orthorhombic B14F6Sr3 [Cmcm, No. 63] by r2SCAN+rVV10 => volumetric mass density 3.51 g/cm³, E_hull (compound itself excluded from the hull) 161 meV per atom, cohesive energy 5.84 eV per atom
tetragonal Cu5MnSe5 [I-4m2, No. 119] by r2SCAN+rVV10 => volumetric mass density 6.27 g/cm³, cohesive energy 3.69 eV per atom, total DOS at the Fermi energy 0.536 per eV per atom
monoclinic Ga2O5Ta [P2_1/c, No. 14] by r2SCAN meta-GGA => volumetric mass density 6.99 g/cm³, E_hull (compound itself excluded from the hull) 44 meV per atom, cohesive energy 5.89 eV per atom
BiInNbTe5 [P3] by r2SCAN+rVV10 => volumetric mass density 6.68 g/cm³, E_hull (compound itself excluded from the hull) 42 meV per atom, cohesive energy 3.44 eV per atom, total DOS at the Fermi energy 0.30 per eV per atom
tetragonal indium bismuthide [P4_2/mnm, No. 136] by r2SCAN meta-GGA => volumetric mass density 6.59 g/cm³, E_hull (compound itself excluded from the hull) 65 meV per atom, total DOS at the Fermi energy 0.01 per eV per atom
BaTcO3 [P63mc] by r2SCAN meta-GGA => volumetric mass density 6.80 g/cm³, E_hull (compound itself excluded from the hull) 16 meV per atom, cohesive energy 5.76 eV per atom
tetragonal Bi5Ca3LaMn [P4/nmm, No. 129] by r2SCAN meta-GGA => volumetric mass density 6.92 g/cm³, E_hull (compound itself excluded from the hull) 130 meV per atom, cohesive energy 3.20 eV per atom, total DOS at the Fermi energy 0.63 per eV per atom
orthorhombic NO2Zr6 [Pnnm, No. 58] by r2SCAN meta-GGA => volumetric mass density 6.84 g/cm³, E_hull (compound itself excluded from the hull) 20 meV per atom, cohesive energy 6.72 eV per atom, total DOS at the Fermi energy 0.50 per eV per atom